DFT results

Crystal; System; Functional; Remark; Result
one Ti adatom on the Cu(110) surface biaxially compressed by 3%; -; transition-state theory on PBEsol with r²SCAN+rVV10's prefactor; "not checked against measurements; the adatom is metastable, as it's lower once it enters or rearranges the surface; only a scale, as the barrier is under 3 kT"; "single-path hopping rate in the most favourable direction at 100 °C 2.2e+11 s⁻¹; single-path hopping rate in the most favourable direction at 250 °C 4.6e+11 s⁻¹; single-path hopping rate in the most favourable direction at 400 °C 6.8e+11 s⁻¹"
monolayer H-terminated Ge(110) (one H per top Ge atom) after adsorbing 0.7 HCl molecules per nm²; removal of one surface atom as GeCl(g), cell area 1.36 nm²; RPBE//r²SCAN+rVV10; "not checked against measurements; a rebuilt layer, which a real surface needn't reach; an upper bound"; lowest removal energy found among the sites, with any ligands supplied by the surface 3.13 eV